Simulation summary

When C14 TiMn2 (biaxially strained by -2% in the (0001) plane) is calculated with PBEsol, the lattice strain perpendicular to the (0001) planes is 2.038 %.